Calculated properties

At the DFT (PBEsol) level, Pb4Hf3RuO12 (space group P4/mmm) shows a formation energy of -2.22 eV per atom.
At the OFR2 level, As2CuU (space group #129) shows a theoretical band gap of 0.00 eV.
According to HSE06+D3(BJ), PtSe2 (space group R-3m) has a theoretical smallest direct gap of 1.324 eV.
At the r2SCAN+rVV10 level, AgBrOPb (space group #129) shows a volume of 26.4 Å³ per atom.
According to PBEsol+DMFT, CuAl2-type dimolybdenum boride (+0.5% uniaxial strain parallel to [001]) has a largest lasting moment of a d shell in the paramagnet of 0.104 μB, a largest instantaneous moment of a d shell of 1.735 μB and a mass enhancement of the quasiparticles of 1.095.
According to hybrid DFT (HSE06), CdGeRb2Se4 (space group #82) has a formation energy of -0.90 eV per atom.
According to MS-B86bl, TiSeS (space group P-4m2) (remark: doubtful: it includes the strain energy of another functional's geometry) has a formation energy of -1.17 eV per atom.
According to DFT (LDA), Cd2S2SeZn (space group #156) (external pressure of 6 GPa) has a lowest optical phonon at the zone centre (negative if imaginary) of 22.48 cm⁻¹.